[HSE06 ΔSCF] HfO2/SiO2 on Si(001) (model 2), Si atom (bonded to 4 O at 1.59 to 1.64 Å; 2.0 Å into the amorphous SiO2 from the SiO2/HfO2 interface nearest the channel's upper face) in a stack (remark: atoms' shifts narrowly missed their lab check; one small model of the interface; the frozen core made Si's shifts 12% too large in test molecules; includes this model's interface dipole): Si 2p CLS vs. mean BE inside the Si = 4.32 eV
[r2SCAN ΔSCF] Si-I, lithium–oxygen complex (Li(i)–O(i)), charge +1, atom: Si with 1 O at 1.65 Å, 3 Si at 2.32 to 2.36 Å and 1 Li at 2.55 Å, 1.7 Å from the defect (remark: such values missed their lab check; one k-point can split like atoms by about 0.3 eV; the frozen core may make Si's shifts 10 to 20% too large): Si 2p BE shift vs. pristine crystal = 1.12 eV, initial-state contribution to the Si 2p core-level shift relative to the perfect crystal = 0.85 eV, ΔEB(Si 2p) due to final-state effects (vs. the pristine host) = 0.27 eV